Calculations on one Ga atom on free-standing monolayer 1H-WS2 with a vacancy of one W and all its six S neighbours (where it lands) with r2SCAN+rVV10 yield a Ga Bader charge of -0.08 e, a m_Hirshfeld(Ga) of 0.03 μ_B, a M_tot of 1 μ_B and a minimum Ga–W distance of 2.96 Å.
With r²SCAN, we obtain for an extra Ga atom in amorphous AlN (charge 0, mean over cells' lowest sites) (remark: a learned potential made the glass; charge or spin leaves the guest in some cells) a Ga Bader charge of 0.08 e and a M_tot of 1 μ_B.
With r²SCAN, we obtain for P on Ga's site in zinc-blende GaP [F-43m] (charge 0, atom: Ga with 4 P at 2.32 to 2.38 Å, 3.8 Å from the defect) a ground-state partial charge on gallium from Bader analysis of 0.78 e and a defect-induced change in the Bader charge on gallium of -0.02 e.
With r²SCAN, we obtain for Ti replacing Ga (TiGa) in IGZO [P2/m] (Ga and Zn ordered in rows, charge +1, atom: Ga with 4 O at 1.87 to 1.88 Å, 3.2 Å from the defect) a ground-state partial charge on gallium from Bader analysis of 1.91 e and a defect-induced change in the Bader charge on gallium of -0.02 e.
With r²SCAN, we obtain for a-C:H (36% H) containing one added Ga atom (charge 0, mean over cells' lowest sites) (remark: the glass is a bond-switching model; charge or spin leaves the guest in some cells) a Ga Bader charge of 1.19 e and a M_tot of 1 μ_B.
Calculations on a surface Ga atom (bonded to 3 O, and to O of the adsorbate; 0.1 Å above the adsorbate-free surface's top heavy atom) beside reacted acetylacetone (enol) (split into C5H7O2 (on Ga) and H (on O)) on pristine (010) facet of β-phase Ga2O3 (coverage 0.73 per nm²) with r2SCAN on r2SCAN+rVV10 geometries (remark: the surface is metastable, as it has a lower form; other products may be lower) yield an initial-state Bader charge of Ga (no core hole) of 1.96 e and a net Bader charge of the core-ionized gallium atom, core-hole charge included of 2.35 e.
Calculations on a native N interstitial (N_i) in gallium nitride (charge +3, atom: Ga with 3 N at 1.87 to 1.88 Å, 2.5 Å from the defect) with r²SCAN yield a ground-state partial charge on gallium from Bader analysis of 1.55 e and a defect-induced change in the Bader charge on gallium of -0.06 e.
Calculations on a vacancy–Si defect pair (VAs–SiAs) in gallium arsenide (charge +2) with r²SCAN yield a QTAIM charge of a single Ga atom 4.8 Å away from the defect centre of 0.61 e, an As Bader charge averaged over 4 atoms located 5.3 Å from the center of the defect of -0.66 e, an As Bader charge averaged over 2 atoms located 5.4 Å from the center of the defect of -0.66 e, a QTAIM charge of a single As atom 6.0 Å away from the defect centre of -0.65 e and a QTAIM charge of a single As atom 6.1 Å away from the defect centre of -0.66 e.
Calculations on a Ga atom (bonded to 3 C, and to Si of the surface) of intact adsorbed GaEt3 on Si(100)-p(2×2) (clean, buckled dimers) (coverage 0.85 per nm²) with r2SCAN on r2SCAN+rVV10 geometries (remark: at best metastable, as a reacted form is lower) yield an initial-state Bader charge of Ga (no core hole) of 1.08 e, a net Bader charge of the core-ionized gallium atom, core-hole charge included of 1.21 e and an adsorbate Bader electron gain in the core-hole state (overstates charge transfer) of 0.46.
With r²SCAN, we obtain for a single Ga atom inserted into an amorphous SiCN:H network with 21 at.% H (charge +2, mean over cells' lowest sites) (remark: the glass is a bond-switching model; the guest binds to a flaw of the glass in some cells) a Ga Bader charge of 1.40 e and a M_tot of 1 μ_B.
Calculations on a Ga atom (bonded to 3 C, and to O of the surface) of intact adsorbed GaMe3 on Al2O3 (amorphous, 7.2 surface F per nm²) (coverage 0.90 per nm²) with r2SCAN on r2SCAN+rVV10 geometries (remark: one small patch, and a learned potential made the glass; the surface is metastable, as it has a lower form; at best metastable, as a reacted form is lower; a bond of the surface opens) yield an initial-state Bader charge of Ga (no core hole) of 1.33 e, a net Bader charge of the core-ionized gallium atom, core-hole charge included of 1.60 e and an adsorbate Bader electron gain in the core-hole state (overstates charge transfer) of 0.15.
With r²SCAN, we obtain for a Nb–Ga defect pair (NbSn–GaSn) in tetragonal rutile tin dioxide (charge 0, atom: Ga with 6 O at 1.96 to 2.18 Å, part of the defect) a ground-state partial charge on gallium from Bader analysis of 2.01 e.